layered Li2MnO3 (C2/m) (+3% biaxial strain in the (001) plane, other dimensions held) was studied in vdW-DF, where its net spin moment equals 0.00 μB/atom.
Within optB88-vdW, CrBaSb2 (I4/mmm, no. 139) (at a pressure of 2 GPa) is found to have a net spin moment of 0.00 μB/atom.
Within PBE, BaMnPBi (I4/mmm, no. 139) (uniaxial [001] strain of -1.5%) (remark: not the ground state) is found to have a net spin moment of 0.93 μB/atom.
Nb2CrCN2 (Immm, no. 71) was studied in AM05, where its net spin moment equals 0.32 μB/atom.
Within PW91, monoclinic nickel tungstate (+1.5% (001) biaxial strain) is found to have a net spin moment of 0.33 μB/atom.
Within PBE, Mn2LiN2F2 (Cm, no. 8) (under biaxial strain of +1% in the (001) plane, other dimensions fixed) (remark: not the ground state) is found to have a net spin moment of 1.00 μB/atom.
Within PBEsol, CuNiCo (Cm, no. 8) (uniaxial [010] strain of -2%) is found to have a net spin moment of 0.71 μB/atom.
Within PBE+U, a two-dimensional (2D) nanosheet of NiCuO4 (strained +2% along both in-plane axes) is found to have a net spin moment of 0.18 μB/atom.
Fe6V7 (R-3m, no. 166) (keeping the Ta7Fe6 lattice) was studied in PBEsol (remark: doubtful), where its net spin moment equals 0.62 μB/atom.
Cr4Lu2Si3P2 (Ibam, no. 72) was studied in PBE, where its net spin moment equals 0.00 μB/atom.
europium(II) hydride (EuH2) (Pnma, no. 62) was studied in r2SCAN, where its net spin moment equals 2.33 μB/atom.
NiLi (Pm-3m, no. 221) (keeping the LiAu lattice) was studied in r2SCAN, where its net spin moment equals 0.29 μB/atom.
Within AM05, MoV3O6 (R3, no. 146) is found to have a net spin moment of 0.31 μB/atom.
Within TPSS, Cu3Au-type Ni3Pt (at a pressure of 4 GPa) is found to have a net spin moment of 0.62 μB/atom. As measured, Ni3Pt (Cu3Au type, Pm-3m) at ambient pressure has a saturation moment per atom of 0.415 μB (0 K, ordered state).
A two-dimensional (2D) nanosheet of chromium diselenide (CrSe2) was studied in WC, where its net spin moment equals 0.72 μB/atom.
Within PBEsol, InVCSn (P3m1, no. 156) is found to have a net spin moment of 0.15 μB/atom.